Calculated properties

Within r2SCAN meta-GGA, Na6ZnS4 (space group P63mc) (at 300 K) is found to have a lattice thermal conductivity of 1.6 W/(m K), an isotopically pure lattice thermal conductivity of 1.6 W/(m K), a lattice thermal conductivity in 100 nm grains of 1.3 W/(m K), a lattice thermal diffusivity of 0.87 mm²/s, an isochoric heat capacity of 1.82 MJ/(m³ K) and a heat capacity weighted anharmonic linewidth percent of frequency of 3.5.

Within r2SCAN+rVV10, YAlTe2 (space group Pm) (at 300 K) is found to have a lattice thermal conductivity (a) of 4.5 W/(m K), a lattice thermal conductivity (b) of 4.5 W/(m K) and a lattice thermal conductivity (c) of 3.1 W/(m K).